DFT results

[r2SCAN] orthorhombic Nb3Al (space group Cmcm, no. 63), (010) face: work function = 4.7 eV
[r2SCAN] Sc3IrO (space group Cmcm), (110) surface: work function = 3.3 eV